1. Hf4AlP (I422): v2-sregTM average DOS within approximately ±0.2 eV of the Fermi level 0.373 states/eV per atom
2. BaCa2La (P4/mmm): DFT-PBEsol average DOS within approximately ±0.2 eV of the Fermi level 1.349 states/eV per atom, Fermi velocity averaged over the Fermi surface 2.109 10⁵ m/s, Voigt–Reuss–Hill shear modulus 10.15 GPa, VRH-averaged elastic modulus E 25.49 GPa, stiffness matrix element C11 26.11 GPa, stiffness matrix element C12 11.80 GPa
3. B2 RuAl (Pm-3m), biaxially strained by +1% in the (110) plane, cell otherwise fixed: DFT-PBEsol average DOS within approximately ±0.2 eV of the Fermi level 0.802 states/eV per atom, Fermi velocity averaged over the Fermi surface 5.537 10⁵ m/s, free-carrier plasma energy averaged over all directions 7.722 eV, mean ρ0 × λ over crystal directions 5.629 10⁻¹⁶ Ω m², E(ε) − E(0) 4.227 meV per atom, half-trace of the in-plane stress tensor (compression negative) 4.950 GPa
4. Ge1 Mo1 Ti1 (I4/mmm): HSE12+SOC average DOS within approximately ±0.2 eV of the Fermi level 0.461 states/eV per atom
5. Sr1 Y1 Zn4 (Immm): HISS average DOS within approximately ±0.2 eV of the Fermi level 0.532 states/eV per atom
6. Ag1 Cu1 Zr1 (I4mm): PBEsol+SOC average DOS within approximately ±0.2 eV of the Fermi level 0.549 states/eV per atom
7. YSc2Pd3 (P4/mmm): r2SCAN+rVV10 average DOS within approximately ±0.2 eV of the Fermi level 0.586 states/eV per atom
8. Au1 Co1 In1 (Imma): DFT-PBEsol average DOS within approximately ±0.2 eV of the Fermi level 0.893 states/eV per atom, Voigt–Reuss–Hill shear modulus 57.25 GPa, VRH-averaged elastic modulus E 149.5 GPa, polycrystalline Poisson's ratio ν (Hill average) 0.305, longitudinal sound speed in the polycrystalline material 4.205 km s⁻¹, isotropic aggregate VS 2.226 km s⁻¹
9. MoCuNi2 (I4/mmm): DFT-HSE06 average DOS within approximately ±0.2 eV of the Fermi level 0.675 states/eV per atom, Fermi velocity averaged over the Fermi surface 3.002 10⁵ m/s
10. Ag2 In1 Ni1 (I4/mmm), at the lattice parameters of AuAg2In: optB86b-vdW average DOS within approximately ±0.2 eV of the Fermi level 0.529 states/eV per atom, largest atomic spin magnetic moment 0.000 μB
11. In4PSb3 (R3m): DFT-HSE06 average DOS within approximately ±0.2 eV of the Fermi level 0.028 states/eV per atom
12. Ba1 In5 Pt1 (P4/mmm): SG4 average DOS within approximately ±0.2 eV of the Fermi level 0.379 states/eV per atom
13. Cd3 Cu1 (Pmm2), at the lattice parameters of Ag3Cu: DFT-r2SCAN average DOS within approximately ±0.2 eV of the Fermi level 0.217 states/eV per atom, free-carrier plasma energy averaged over all directions 8.821 eV, mean ρ0 × λ over crystal directions 9.576 10⁻¹⁶ Ω m²
14. As1 Sn1 (P63/mmc): AM05 average DOS within approximately ±0.2 eV of the Fermi level 0.273 states/eV per atom
15. Pd1 Si1 Ta1 (P-62m), at the lattice parameters of ZrPdSi: DFT (LDA) average DOS within approximately ±0.2 eV of the Fermi level 0.854 states/eV per atom
16. TaHfS3Se (P3m1), on the lattice of VHfS3Se: r2SCAN+rVV10+SOC average DOS within approximately ±0.2 eV of the Fermi level 0.394 states/eV per atom
17. C1 Ge3 Pb6 (R3m): DFT-HSE06 average DOS within approximately ±0.2 eV of the Fermi level 0.218 states/eV per atom
18. LaTiPt2Zn (I-4m2), +2.25% biaxial strain in the (100) plane, other dimensions held: r2SCAN+SOC average DOS within approximately ±0.2 eV of the Fermi level 0.993 states/eV per atom
19. B2 PdAl, sheared by +2.25% between the [110] and [001] axes: DFT (LDA) average DOS within approximately ±0.2 eV of the Fermi level 0.316 states/eV per atom, Fermi velocity averaged over the Fermi surface 10.44 10⁵ m/s
20. Mo1 Pt4 V1 (Pmmm), at the lattice parameters of NbMoPt4: HISS average DOS within approximately ±0.2 eV of the Fermi level 0.438 states/eV per atom
21. Os2Se5 (C2/m): TM (remark: doubtful) average DOS within approximately ±0.2 eV of the Fermi level 0.420 states/eV per atom
22. Ca1 Pt4 Y3 Zn2 (C2), at the lattice parameters of CaY3Pt4Cd2: GAM average DOS within approximately ±0.2 eV of the Fermi level 0.569 states/eV per atom
23. MnPd5 (P-62m), +2.25% shear strain between [1-100] and [11-20]: HISS (remark: not the ground state) average DOS within approximately ±0.2 eV of the Fermi level 0.416 states/eV per atom, spin polarization P close to the Fermi level -53.75 %, largest atomic spin magnetic moment 4.571 μB, E(ε) − E(0) 1.141 meV per atom, τ_shear 1.062 GPa
24. Au1 Ba2 In3 (Cm), (001)-plane biaxial strain: -3%: optB86b-vdW average DOS within approximately ±0.2 eV of the Fermi level 0.666 states/eV per atom
25. La2Ag2O5 (C2/m), at 2 GPa: DFT-HSE06 average DOS within approximately ±0.2 eV of the Fermi level 0.188 states/eV per atom
26. Al1 C1 V2 (R-3m), at the lattice parameters of V2CSn: DFT-PBEsol average DOS within approximately ±0.2 eV of the Fermi level 0.924 states/eV per atom, Fermi velocity averaged over the Fermi surface 2.427 10⁵ m/s, free-carrier plasma energy averaged over all directions 3.762 eV, basal-plane Drude plasma energy ħω_p 3.691 eV, c-axis unscreened plasma energy 3.899 eV, mean ρ0 × λ over crystal directions 10.44 10⁻¹⁶ Ω m²
27. Al2 Au3 Zn1 (P4/mmm): GAM average DOS within approximately ±0.2 eV of the Fermi level 0.286 states/eV per atom
28. TaPd2In (P4/mmm): DFT-PBEsol average DOS within approximately ±0.2 eV of the Fermi level 0.651 states/eV per atom, Fermi velocity averaged over the Fermi surface 4.951 10⁵ m/s, Voigt–Reuss–Hill shear modulus 56.79 GPa, VRH-averaged elastic modulus E 153.4 GPa, stiffness matrix element C11 229.6 GPa, stiffness matrix element C12 133.6 GPa
29. Mo5 V3 (P4/mmm): SG4 average DOS within approximately ±0.2 eV of the Fermi level 0.568 states/eV per atom
30. Ag8 Al1 (I4/mmm), (110)-plane biaxial strain: -3%: DFT-HSE06 average DOS within approximately ±0.2 eV of the Fermi level 0.239 states/eV per atom, half-trace of the in-plane stress tensor (compression negative) -3.035 GPa
31. Au1 Ga2 Sc3 (P4/mmm): MS2 average DOS within approximately ±0.2 eV of the Fermi level 0.638 states/eV per atom
32. Cu3 Si1 (P63/mmc): DFT-PBEsol average DOS within approximately ±0.2 eV of the Fermi level 0.262 states/eV per atom, energy relative to the I4/mmm phase -11.20 meV per atom